Computed values

DFT (r2SCAN) predicts that Rh₂LaAs₂ (C2/m) has a mean atoms-in-molecules (AIM) basin volume for La of 21.6 Å^3, a mean atoms-in-molecules (AIM) basin volume for Rh of 18.4 Å^3 and a mean atoms-in-molecules (AIM) basin volume for As of 19.2 Å^3. r2SCAN + SOC predicts that Nb12MoO33 (P1) has a SOC-induced valence-band spin splitting of 1 meV and a SOC-induced conduction-band spin splitting of 0.00 meV. r2SCAN+rVV10 gives PSe (P2₁/c) a rate of change of the band gap with pressure of -161 meV/GPa, a calculated derivative of the band gap with respect to ln V of 1.94 eV, a calculated logarithmic volume derivative of the minimum direct bandgap of 1.85 eV and a bulk modulus (K) of 12.0 GPa. r2SCAN shifted to the HSE06 gap predicts that monoclinic NbO(PO4) (P21/c) has a refractive index at 589 nm normal to the bc plane of 1.93, an index of refraction for c-polarized light (589 nm) of 1.95 and a real part of the refractive index for E ∥ b at 589 nm of 2.00. r2SCAN+U predicts that BaFeBP2O9 (P-1) has a separation of the two highest valence bands in the VBM spin channel of 0.00 eV. DFT (r2SCAN) gives Ga₄Zn₂Ta (I4/mmm) a mean atoms-in-molecules (AIM) basin volume for Ta of 15.8 Å^3, a mean atoms-in-molecules (AIM) basin volume for Zn of 15.3 Å^3 and a mean atoms-in-molecules (AIM) basin volume for Ga of 17.6 Å^3. DFT (r2SCAN) gives SnGa₂ZnBa (Imm2) (remark: metallic, and in good metals electrons carry most of the heat) a K/G of 1.80, a compressional wave velocity of 3.72 km s⁻¹, a shear sound velocity of 2.10 km s⁻¹, an average elastic wave velocity vm of 2.34 km s⁻¹, a Debye temperature TD of 241 K and a minimum phonon thermal conductivity of 0.53 W/mK. r2SCAN+rVV10 predicts that RbCuVTe3 (P21/m) has a density-of-states mass of conduction electrons of 2.1 m₀, an effective density of states for electrons at T = 300 K of 7.7e+19 cm^-3, an energy separation to the next conduction band of the same spin of 0.04 eV, a mh of 3.8 m₀, a mdh* of 5.5 m₀ and an effective density of states in the valence band at 300 K of 3.2e+20 cm^-3. DFT (r2SCAN) gives Sr2InTaO6 (C2/m) an electron mass 24° off the ab-plane normal of 0.62 m₀, a me*[010] of 0.68 m₀ and an effective mass of electrons at an angle of 24° to the crystallographic a axis of 0.71 m₀. r2SCAN+rVV10 gives ScLaNa₂Te₄ (P2/m) a mean atoms-in-molecules (AIM) basin volume for Na of 10.2 Å^3, a mean atoms-in-molecules (AIM) basin volume for La of 22.9 Å^3, a mean atoms-in-molecules (AIM) basin volume for Sc of 12.4 Å^3 and a mean atoms-in-molecules (AIM) basin volume for Te of 48.9 Å^3. DFT (r2SCAN) predicts that the Mössbauer hyperfine parameters of 119Sn in Sn₄Au₃MgBa₂ (P4̄m2) has a mean IS (vs. CaSnO₃ or SnO₂) of 2.09 mm/s. DFT (r2SCAN) predicts that Sc₄As₂TeSe (P2/m) has a Sc 3d orbital occupancy per atom of 1.9, a barycentre of the filled part of the Sc 3d band referenced to the Fermi energy of -3.07 eV, an As 4s orbital occupancy per atom of 1.6, a barycentre of the filled part of the As 4s band referenced to the Fermi energy of -11.61 eV, an As 4p orbital occupancy per atom of 4.1 and a barycentre of the filled part of the As 4p band referenced to the Fermi energy of -3.50 eV. DFT (r2SCAN) predicts that BiSn₃In₃ (P1̄) has a ⟨q_Bader⟩(In) of 0.09 e, a ⟨q_Bader⟩(Sn) of -0.04 e and a ⟨q_Bader⟩(Bi) of -0.15 e. r2SCAN+rVV10 gives C17H14NOP (P-1) an O 2p orbital occupancy per atom of 4.7, an O 2p-band center vs. VBM (occupied states) of -3.11 eV, a N 2p orbital occupancy per atom of 3.6 and a N 2p-band center vs. VBM (occupied states) of -6.42 eV. r2SCAN + SOC gives C₁₃H₁₂F₃NO₂ (P2₁) a r²SCAN energy gap with spin-orbit interaction of 3.58 eV. r2SCAN+rVV10 gives C3H6N2O (I41/a) an in-plane electron effective mass m*ab of 1.8 m₀. DFT (r2SCAN) gives Fe₂ZrBC (Cmcm) a Vzz(B) of 0.83 ×10²¹ V/m², a ηQ(B) of 0.07, a modulus of the boron nuclear quadrupole coupling e²Qq/h of 0.811 MHz, a highest nuclear quadrupole resonance frequency of boron of 0.406 MHz, a Vzz(C) of -1.14 ×10²¹ V/m² and a ηQ(C) of 0.79. hybrid DFT (HSE06) predicts that Ra2Mn2OSe2F2 (I4/mmm) has a calculated electronic band gap of 2.6 eV. r2SCAN shifted to the HSE06 gap gives NpAcNa₂O₆ (P2₁/c) a lowest photon energy with direct absorption coefficient α_dir ≥ 1 μm⁻¹ of 3.22 eV, a calculated blueshift of the absorption onset from the bandgap of 0.10 eV, a lowest photon energy with direct absorption coefficient α_dir ≥ 10 μm⁻¹ of 4.18 eV, an absorption coefficient at 589 nm from direct transitions of 0.00 per μm and a maximum theoretical PV efficiency for a 0.5-micrometer-thick absorber (direct absorption only) of 1.6 %. DFT (r2SCAN) predicts that Zn₂La₃Si₄ (C2/m) has a 46 component of the elastic stiffness tensor in Voigt notation of -2.9 GPa. DFT (r2SCAN) predicts that Al₂SrH₂ (P3̄m1) has a Vzz(Sr) of 1.34 ×10²¹ V/m², a ηQ(Sr) of 0.00, a modulus of the strontium nuclear quadrupole coupling e²Qq/h of 9.92 MHz, a highest nuclear quadrupole resonance frequency of strontium of 1.65 MHz, a Vzz(Al) of 1.87 ×10²¹ V/m² and a ηQ(Al) of 0.00. r2SCAN + SOC predicts that C₁₂H₈FeMoN₂O₄ (P2₁/m) has a magnetocrystalline anisotropy energy per unit volume of 0.56 MJ/m³, a magneto-crystalline anisotropy energy E_MCA of 0.99 meV per magnetic atom and a spin magnetisation of 0.16 T. DFT (r2SCAN) predicts that In3Ga12Al (P4/mmm) has a ħω_p (intraband, unscreened) of 8.19 eV, a minimum unscreened plasma energy over polarizations of 5.79 eV, a position of the lowest plasmon resonance of 13.07 eV, a −ε′/ε″ (633 nm) of 2.2, a total solar absorptance of an opaque surface of 10 % and a light transmittance τv of a 10 nm layer of 9 %. r2SCAN + SOC predicts that Mg₄NaAs₃ (R3̄m) has a SOC-induced valence-band spin splitting of 0.00 meV, a linear spin-splitting coefficient for holes of 0.00 eV Å, a SOC-induced conduction-band spin splitting of 0.00 meV and a linear spin-splitting coefficient of the conduction band of 0.00 eV Å.